Simulation summary

Compound	Space group	System	Method	Height above the unrelaxed step edge [Å]	Offset from the unrelaxed step edge towards the lower terrace [Å]	Shortest O-Cu distance [Å]
copper (Cu)	#225	atomic O_ads on the (111) face, O adsorbed in a threefold fcc hollow at the close-packed B step (triangular microfacet), coordinated to 2 edge and 1 terrace Cu, one adsorbate every 7.6 Å along the step, unreconstructed stepped (332) with 11.7 Å wide terraces	GGA-PBEsol	1.04	-0.64	1.86